Calculated properties

compound	symmetry	case	method	remark	result
Sc4MgZnS8	F-43m	neutral Zn interstitial, 28-atom cell, from the pure elements	AM05	doubtful: it includes the strain energy of another functional's geometry	defect formation energy 1.1 eV
GaAlSe3	R32, rhombohedral	-	PBE	doubtful	C44 20.70 GPa; Poisson's ratio (Hill) 0.326; polycrystalline P-wave velocity 4.532 km s⁻¹; polycrystalline transverse sound velocity 2.303 km s⁻¹; θD from the mean sound velocity 275.4 K
Hf3TiN4	Pm-3m	neutral Hf-on-Ti antisite, 32-atom cell	PBE	-	N(E) within ~0.4 eV of EF 0.341 states/eV per atom
MgCoO2	Pmn21, orthorhombic	-	PBE0	not the ground state	calculated E_gap 3.4 eV